First-principles data

| Crystal | Space group | Method | Result |
|---|---|---|---|
| lanthanum copper silicide LaCuSi3 | I4mm | isotropic Eliashberg theory in r2SCAN | T_c obtained from the isotropic Eliashberg equations with the r²SCAN functional 4.4 K |
| LaOSbZn | P4/nmm | hybrid DFT (HSE06) | net magnetization 0.00 μB per atom |